First-principles data

At the DFT (LDA) level, Cu2CdSiS2Se2 (Fmm2) shows a formation energy of -0.49 eV/atom.
At the DFT-r2SCAN level, SiGe9 (I-4m2) (remark: without LO-TO splitting) shows a highest zone-center phonon of 398 cm-1.
According to DFT-r2SCAN, Cd6Zn2SSe7 (P3m1) (+4.5% (0001) biaxial strain, out-of-plane dimension fixed) has a calculated smallest direct gap of 1.036 eV.
At the mBEEF level, Ca4MgSe5 (R-3m) shows an electron effective mass of 0.47 m_e.
At the DFT-HSE06 level, ZrTi2O (Imma) (remark: doubtful: the cells may differ in a second way, such as a distortion that only some of them made, so their differences needn't come from the stated change) shows a formation energy of -1.50 eV/atom.
At the SCAN+rVV10 level, Ta3Nb5Pt2 (Amm2) shows a density of states within about 0.2 eV of the Fermi level of 0.994 states/eV per atom.
At the DFT-HSE06 level, TiRhPdCu (Pmmm) shows a density of states within about 0.2 eV of the Fermi level of 0.176 states/eV per atom and a mean Fermi velocity of 4.479 10⁵ m/s.
According to r2SCAN+rVV10, YRu2P2 (I4/mmm) has a formation energy of -1.15 eV/atom.
According to DFT-PBEsol, Rb2MgI2Cl2 (I4/mmm) has a formation energy of -1.67 eV/atom.
At the DFT-r2SCAN level, weberite strontium pyroantimonate shows a calculated band gap of 2.30 eV. In the lab, it shows a band gap of 4.0 eV (weberite).
According to DFT-PBEsol, SrSn2 (P-3m1) has a bulk modulus of 38 GPa.
At the HISS level, Ca2Co2BSi (Immm) (biaxial ε∥ = -3%, (100) plane) shows a lowest optical phonon at the zone centre (negative if imaginary) of 110.6 cm⁻¹.
According to DFT-PBEsol, GeSiC2 (R3m) (remark: without LO-TO splitting) has a highest zone-center phonon of 927 cm-1.
At the DFT (LDA) level, NbW (Cmmm) shows a volume of 16.1 Å³/atom.
At the DFT-PBEsol level, scandium orthoaluminate (ScAlO3) (R3c) shows a static dielectric constant of 15.3.
At the r2SCANh level, Al5As2Sb3 (I-4m2) (biaxial ε∥ = -2%, (001) plane) shows a calculated smallest direct gap of 1.579 eV.
According to PET-OMat-S (machine-learned potential), Ca2YS3 (P-3m1) (+1.5% uniaxial strain parallel to [0001]) has a lowest optical phonon at the zone centre (negative if imaginary) of 112.4 cm⁻¹.
At the LDA+SOC level, InZn2 (R-3m) shows a calculated band gap of 0.00 eV.
At the DFT-r2SCAN level, YTiS (P4/nmm) shows a lowest optical phonon at the zone centre (negative if imaginary) of 92.29 cm⁻¹.
According to DFT-PBEsol, SrCuSi (P-6m2) (at the lattice parameters of SrGaSi) has a resistivity at 300 K of 22.6 μΩ cm.
At the rev-vdW-DF2 level, CrRh4 (I4/m) (-1% uniaxial strain parallel to [100]) shows a magnetic moment of 0.31 μB/atom.
According to PBEsol+DMFT, IrMnTe4 (P2/m) has a largest lasting moment of a d shell in the paramagnet of 3.389 μB and a largest instantaneous moment of a d shell of 3.567 μB.
At the DFT-r2SCAN level, ZrIr2Ni (P4/mmm) shows a formation energy of -0.66 eV/atom.
At the DFT-PBEsol level, GaAl4PSb4 (R3m) (biaxial ε∥ = +1%, (0001) plane) shows a volume of 27.6 Å³/atom.
At the LAK level, VIrGa (P-62m) shows a density of states within about 0.2 eV of the Fermi level of 0.467 states/eV per atom.
According to DFT-r2SCAN, rhombohedral nickel subselenide has a density of 7.463 g/cm³, a mean distance to the nearest neighbour of 2.358 Å, a lattice constant a of 5.978 Å, a lattice constant c of 7.203 Å and a mean distance from the Ni site to its 8 nearest neighbours of 2.463 Å. Measurements on it find a density of 7.2 g/cm³ (rhombohedral, pycnometer) and a = 6.03 Å (α, heazlewoodite type, X-ray diffraction).
According to DFT-r2SCAN, TiFeIrZn (F-43m) (remark: doubtful) has a density of states within about 0.2 eV of the Fermi level of 0.919 states/eV per atom, a mean Fermi velocity of 2.711 10⁵ m/s, a spin polarisation near the Fermi level of -44.72 % and a largest spin moment on one atom of 2.542 μB.
At the DFT-r2SCAN level, K2H2Se (C2/c) shows a formation energy of -0.78 eV/atom.
At the SOGGA level, SnGe5 (P-4m2) shows a formation energy of 0.03 eV/atom.
At the MACE-MPA-0+D3(BJ) (machine-learned potential) level, TiZr2Se3S3 (P1) shows a volume of 22.3 Å³/atom.
According to SCAN, Ru2PtAl3 (Cmmm) (under 1.5 GPa) has a density of states within about 0.2 eV of the Fermi level of 0.243 states/eV per atom.
At the r2SCAN+SOC level, HfFe5 (F-43m) shows a magnetic moment of 1.96 μB/atom.